Calculated properties

IrCo14Pt (space group P4/mmm), neutral Ir-on-Co antisite (site 3 of 5), 32-atom cell, from the pure elements
functional: DFT-r2SCAN
remark: doubtful: it includes the strain energy of another functional's geometry
formation energy: 0.8 eV

Cd5S2Te4Zn (space group Pm, No. 6), neutral Zn_i defect, 24-atom simulation cell, with respect to the elemental phases
functional: DFT-HSE06
formation energy: 2.2 eV

Ga5InPSb5 (space group P3m1, No. 156), neutral Vac_Ga defect (site 5 of 5), 36-atom simulation cell, with respect to the elemental phases
functional: DFT-r2SCAN
formation energy: 2.3 eV

Ga3La (space group P63/mmc, No. 194), neutral La_Ga defect, supercell size: 24 atoms, chemical potential limit: Ga-rich
functional: vdW-DF3-opt2
remark: doubtful: it includes the strain energy of another functional's geometry
formation energy: 3.9 eV

RhCu7 (space group Fm-3m), neutral C interstitial, 32-atom cell, Rh-rich
functional: PET-OMat-S (machine-learned potential)
formation energy: 1.5 eV

AlB4Cr2V (space group Pmmm, No. 47), neutral O_i defect, 32-atom simulation cell, with respect to the elemental phases
functional: DFT-r2SCAN
formation energy: -1.5 eV

MgZn2-type BaMg2, neutral Vac_Mg defect (6-fold site), supercell size: 36 atoms, chemical potential limit: Ba-rich
functional: DFT-r2SCAN
formation energy: 0.9 eV

Y3PtAuAgIn3 (space group P3), neutral H interstitial, 27-atom cell, from the pure elements
functional: r2SCAN+SOC
remark: doubtful: it includes the strain energy of another functional's geometry
formation energy: -0.4 eV

C5Ti4Zr2 (space group R-3m, No. 166), neutral Vac_C defect (5-fold site), 33-atom simulation cell, with respect to the elemental phases
functional: PET-MAD-S 1.6 (machine-learned potential)
formation energy: 2.2 eV

P2Rh2Sr (space group P3221, No. 154), neutral Vac_Rh defect (site 1 of 2), 30-atom simulation cell, with respect to the elemental phases
functional: DFT-PBEsol
formation energy: 2.9 eV

HfRh6Ti (space group P4/mmm, No. 123), neutral Vac_Hf defect, 32-atom simulation cell, with respect to the elemental phases
functional: DFT-r2SCAN
formation energy: 5.4 eV

Ge2PdZr2 (space group C2/m, No. 12), neutral Vac_Ge defect (next to 1 Ge, 3 Pd and 5 Zr), 30-atom simulation cell, with respect to the elemental phases
functional: SG4
remark: doubtful: it includes the strain energy of another functional's geometry
formation energy: 2.4 eV